Simulation summary

PBEsol predicts that the band of the wag of CH2 bonded to two C (one mode per cell) at the reacting site after the step O-H* + Si(nPr)(OMe)3 → O-Si(nPr)(OMe)2* + MeOH on amorphous SiO2 with a surface OH density of 4.1 nm⁻² (cell area 1.5 nm²) (remark: not checked against measurements; one small patch, and a learned potential made the glass; the product may have lower forms; rough, from few k-points) has an in-plane infrared intensity I_x + I_y per cell of 11 km/mol.
r2SCAN+rVV10 gives the band of the symmetric Si-B stretch of BH2 bonded to two Si (mixed with the motion of the slab's own bonds; one mode per cell) at the reacting site after the step B2H6(g) → BH3* + BH3(g) (at the two atoms of one dimer (bare Si and bare Si)) on (001) face of silicon (2×1 structure, rest of the surface covered with H) (cell area 2.4 nm²) (remark: not checked against measurements; this method's intensities are noisy on Si and Ge, and weak ones by twofold or more; the product may have lower forms) an I_IR per cell (E ⊥ surface) of 0.1 km/mol.